Calculated properties

DFT-HSE06 gives NaSrRhF6 (space group P312) an enthalpy of formation of -2.9 eV atom⁻¹.

PBEsol+D3(BJ) predicts that trigonal C1 Ge1 Pb2 (space group P3m1, trigonal) (remark: doubtful: it includes the strain energy of another functional's geometry) has an enthalpy of formation of 1.1 eV atom⁻¹.

AM05 predicts that rhombohedral Ge4 Si1 (space group R3m, rhombohedral) (remark: doubtful: it includes the strain energy of another functional's geometry) has an enthalpy of formation of 0.0 eV atom⁻¹.

PBEsol+D3 predicts that tetragonal In2 S1 Se2 (space group I4_1md, tetragonal) (remark: doubtful: it includes the strain energy of another functional's geometry) has an enthalpy of formation of -0.5 eV atom⁻¹.

DFT-HSE06 gives cubic Co1 Cu4 Sn1 (space group F-43m, cubic) (remark: not the ground state) an enthalpy of formation of 0.0 eV atom⁻¹.

SevenNet-0 (machine-learned potential) gives monoclinic Be2 Cd1 Se4 Zn1 (space group Pc, monoclinic) an enthalpy of formation of -0.7 eV atom⁻¹.

DFT-r2SCAN gives monoclinic Mg1 S1 Se2 Te1 Zn3 (space group Cm, monoclinic) an enthalpy of formation of -0.9 eV atom⁻¹.

PET-OMat-S+D3(BJ) (machine-learned potential) predicts that trigonal As4 Cu2 Mg2 Sr3 (space group P-3m1, trigonal) has an enthalpy of formation of -0.9 eV atom⁻¹.

rVV10 predicts that hexagonal Al2 Cu4 Hf1 Sr1 (space group P-6m2, hexagonal) has an enthalpy of formation of -0.2 eV atom⁻¹.

DFT (LDA) predicts that orthorhombic O3 Sr1 Zn2 (space group Immm, orthorhombic) has an enthalpy of formation of -2.2 eV atom⁻¹.

DFT (LDA) gives monoclinic Bi3 Mn6 S2 Se1 (space group C2/m, monoclinic) (remark: doubtful: it includes the strain energy of another functional's geometry) an enthalpy of formation of 0.3 eV atom⁻¹.

PET-MAD-S 1.6+D3(BJ) (machine-learned potential) predicts that CsClF6 (space group R-3m) has an enthalpy of formation of -1.3 eV atom⁻¹.

PET-MAD-S 1.6+D3(BJ) (machine-learned potential) gives SrPbF6 (space group R-3m) an enthalpy of formation of -2.9 eV atom⁻¹.

rSCAN predicts that Hf3CB2 (space group I4/mmm) has an enthalpy of formation of -0.7 eV atom⁻¹.

DFT-HSE06 gives cubic In1 Lu1 Ni4 (space group F-43m, cubic) an enthalpy of formation of -0.3 eV atom⁻¹.

r2SCAN+SOC gives rhombohedral Hf2 Pt1 Ta3 (space group R-3m, rhombohedral) an enthalpy of formation of -0.4 eV atom⁻¹.

LAK predicts that tetragonal Ag2 Al1 B1 S4 (space group I-4, tetragonal) (remark: doubtful: it includes the strain energy of another functional's geometry) has an enthalpy of formation of -0.7 eV atom⁻¹.

DFT-r2SCAN predicts that Mg2TaCu (space group I4/mmm) has an enthalpy of formation of 0.3 eV atom⁻¹.

DFT (LDA) gives hexagonal Cu6 Ga1 Zn1 (space group P-6m2, hexagonal) (remark: doubtful: it includes the strain energy of another functional's geometry) an enthalpy of formation of -0.1 eV atom⁻¹.

DFT-r2SCAN gives rhombohedral Al1 In1 S3 (space group R3c, rhombohedral) an enthalpy of formation of -1.0 eV atom⁻¹.

DFT-PBEsol predicts that YNiAg (space group Cmcm) has an enthalpy of formation of -0.3 eV atom⁻¹.

DFT-PBEsol predicts that orthorhombic Ag3 Ba4 Li1 P4 (space group Imm2, orthorhombic) has an enthalpy of formation of -0.8 eV atom⁻¹.

Experiment gives PbO2 (tetragonal, P42/mnm) a formation enthalpy of -277 kJ/mol, or -0.957 eV/atom. DFT (LDA) gives PbO2 (space group C2/m) (remark: doubtful: it includes the strain energy of another functional's geometry) an enthalpy of formation of -1.1 eV atom⁻¹.

OFR2 predicts that trigonal Al6 C6 Ca1 Mg2 (space group P-31m, trigonal) has an enthalpy of formation of -0.2 eV atom⁻¹.

DFT-r2SCAN gives hexagonal Cu2 In3 Pd1 Y3 (space group P-62m, hexagonal) an enthalpy of formation of -0.6 eV atom⁻¹.

PET-OMAD-S (machine-learned potential) gives trigonal Cu1 Ir2 Mg6 (space group P-3m1, trigonal) an enthalpy of formation of -0.2 eV atom⁻¹.

DFT-HSE06 gives tetragonal F1 I1 K1 (space group I4/mmm, tetragonal) an enthalpy of formation of -1.8 eV atom⁻¹.

AM05 predicts that cubic Ag1 Mg1 Sc2 (space group Fm-3m, cubic) has an enthalpy of formation of -0.1 eV atom⁻¹.

DFT-HSE06 predicts that Ag2HgGeTe4 (space group I-4) has an enthalpy of formation of -0.2 eV atom⁻¹.

r2SCAN+SOC gives TaWMo (space group Amm2) an enthalpy of formation of -0.1 eV atom⁻¹.

MACE-MPA-0 (machine-learned potential) gives tetragonal Ca1 Ir1 Ru1 Si2 (space group I-4m2, tetragonal) an enthalpy of formation of -0.9 eV atom⁻¹.

DFT-HSE06 gives cubic Mo1 Si1 (space group Pm-3m, cubic) an enthalpy of formation of 0.0 eV atom⁻¹.